Calculated properties

ScNiZn (#63) | r²SCAN | ρ_calc: 6.13 g cm⁻³ | signed distance to the hull of all other phases (positive above): -33 meV per atom | E_coh per atom: 3.86 eV/atom | density of states at the Fermi energy: 0.57 per eV per atom
AgH4BO4 (Pba2) | r²SCAN+rVV10 | ρ_calc: 3.83 g cm⁻³ | signed distance to the hull of all other phases (positive above): 13 meV per atom | E_coh per atom: 4.34 eV/atom
KGaF₃ (#164) | r²SCAN+rVV10 | ρ_calc: 2.90 g cm⁻³ | signed distance to the hull of all other phases (positive above): 122 meV per atom | E_coh per atom: 4.06 eV/atom
Lu₂Se₃ (lutetium(III) selenide) (#70) | PBEsol | ρ_calc: 7.49 g cm⁻³
Ba3FeS5 (P-6) | r²SCAN+rVV10 | ρ_calc: 4.70 g cm⁻³ | signed distance to the hull of all other phases (positive above): 77 meV per atom | E_coh per atom: 4.75 eV/atom
SrSiN2 (P21/c) | r²SCAN | ρ_calc: 4.33 g cm⁻³ | signed distance to the hull of all other phases (positive above): -90 meV per atom | E_coh per atom: 5.40 eV/atom
ZrTiO4 (I41/a) | r²SCAN | ρ_calc: 5.23 g cm⁻³ | signed distance to the hull of all other phases (positive above): 13 meV per atom | E_coh per atom: 7.13 eV/atom [lab value: ZrTiO4 (orthorhombic, Pbcn): density = 5.15 g/cm³ (theoretical density from unit cell)]
Ti₆PbBi (#200) | r²SCAN | ρ_calc: 7.77 g cm⁻³ | signed distance to the hull of all other phases (positive above): 1 meV per atom | E_coh per atom: 4.32 eV/atom | density of states at the Fermi energy: 0.93 per eV per atom
Ca₃Gd₂Nb₅N₁₀ (#166) | r²SCAN | ρ_calc: 7.03 g cm⁻³ | signed distance to the hull of all other phases (positive above): 37 meV per atom | E_coh per atom: 6.13 eV/atom | density of states at the Fermi energy: 0.39 per eV per atom
Al₂ReN₄ (#82) | r²SCAN | ρ_calc: 5.45 g cm⁻³ | signed distance to the hull of all other phases (positive above): 327 meV per atom
KOsCl₆ (#12) | r²SCAN+rVV10 | ρ_calc: 3.34 g cm⁻³ | signed distance to the hull of all other phases (positive above): 6 meV per atom | E_coh per atom: 3.30 eV/atom
K₂Se₂S (#36) | r²SCAN | ρ_calc: 2.94 g cm⁻³ | signed distance to the hull of all other phases (positive above): 32 meV per atom | E_coh per atom: 2.87 eV/atom
ScSi₂O₅(OH) (#2) | r²SCAN+rVV10 | ρ_calc: 2.84 g cm⁻³ | E_coh per atom: 6.28 eV/atom
Hf₂TcIr (#225) | r²SCAN | ρ_calc: 15.66 g cm⁻³ | E_coh per atom: 7.45 eV/atom | density of states at the Fermi energy: 0.15 per eV per atom
GaZrTe (#164) | r²SCAN+rVV10 | ρ_calc: 6.60 g cm⁻³ | E_coh per atom: 4.64 eV/atom | density of states at the Fermi energy: 0.28 per eV per atom
fcc praseodymium | r²SCAN | ρ_calc: 6.39 g cm⁻³ | signed distance to the hull of all other phases (positive above): 11 meV per atom | density of states at the Fermi energy: 1.48 per eV per atom [lab value: density = 6.805 g/cm³ (β, fcc, calculated from cell dimensions)]